Formula & Space group & Functional & Maximum on-site magnetic moment [Bohr magnetons] & Saturation magnetic polarisation J$_s$ [T] & min(E$_{non}$-FM) − E$_{FM}$ [meV per magnetic atom] \\
\hline
barium copper oxide (Ba$_4$Cu$_3$O$_7$) & I-43m & r2SCAN+U & 0.51 & 0.00 & -126 \\